{"compound": "zinc-blende AlP", "system": "Wᵢ center", "method": "DD-RSH-CAM", "remark": "a lower state may be missing; spin-orbit coupling matters here, and is left out; less sure for a partly filled d or f shell; a charge may not be stable; this method missed its lab check", "triple donor level (3+/2+) above Ev [eV]": 0.28, "triple donor level (3+/2+) below Ec [eV]": 2.21}
{"compound": "Ir", "space_group": "Fm3̄m", "system": "Pb replacing Ir at the peak of the γ-surface path for a 1/6[112̄] displacement on (111)", "method": "PBEsol on r2SCAN geometries", "remark": "not checked against measurements", "E_seg at the site nearest the fault plane, negative for binding [eV]": -0.467}
{"compound": "Ir(CH₂CHCH₂)₃* dissociation to Ir(CH₂CHCH₂)₂(CH₂CHCH)* + H* on the IrAl(110) surface exposing both Al and Ir", "method": "rev-vdW-DF2", "remark": "this method puts whole depositions too far uphill", "ΔE_rxn (species adsorbed separately) [eV]": -2.63}
{"compound": "germanium dangling bond back-bonded to three oxygen atoms near the interface of GeO₂ with Ge(001)", "system": "3.6 Å into a-GeO₂ from interface 2, EF = E_VBM(Ge), H₂ molecule reference", "method": "HSE", "remark": "one site in one model; not converged with the cell's size; not checked against measurements", "formation energy in charge state +1, referenced to the H-passivated site [eV]": 1.25}